DFT results

Task: estimate the DD-PBE0 on HSE06 geometries result for a pair made of an O monovacancy and an O monovacancy (VO–VO) in hexagonal La2O3 (charge +1, spin 1/2, on the O site with 6 La at a mean 2.73 Å and the O site with 4 La at a mean 2.39 Å, about Cs symmetry, nucleus: La with 5 O at 2.32 to 2.77 Å, 4.09 Å from the atom with the most spin, mean of 2 alike).
Answer: N↑ − N↓ in the atom's Voronoi cell 0.106 electrons